compound & space group & system & theory & remark & ⁶⁹Ga isotropic hyperfine coupling [MHz] & Ga-69 dipolar hyperfine constant A$_{dip}$ (A∥ = A$_{iso}$ + 2A_dip) [MHz] \\
\hline
wurtzite GaN & P63mc & Mn on Ga's site next to Sc on Ga's site, charge +2, spin 1, about Cs symmetry, nucleus: Ga with 4 N at 1.92 to 2.04 Å, 3.21 Å from the atom with the most spin, mean of 2 alike & DFT-HSE06 & the isotropic part lacks core polarization & 25.7 & 1.76 \\
β-Ga$_2$O$_3$ & - & F–Li defect pair (FO–LiGa), charge +1, spin 1, on the Ga site with 4 O at a mean 1.84 Å and the O site with 3 Ga at a mean 1.91 Å, about Cs symmetry, nucleus: Ga with 4 O at 1.83 to 1.86 Å, 3.31 Å from the atom with the most spin, mean of 2 alike & DD-PBE0 on HSE06 geometries & the isotropic part lacks core polarization & -8.49 & 0.26 \\
zincblende GaAs & F$\bar{4}$3m & interstitial W (W$_{i}$), charge +1, spin 1/2, about C3v symmetry, nucleus: Ga with 4 As at 2.44 to 2.46 Å, 4.73 Å from the atom with the most spin, mean of 3 alike & DFT-HSE06 & the isotropic part lacks core polarization & 19.9 & 1.44 \\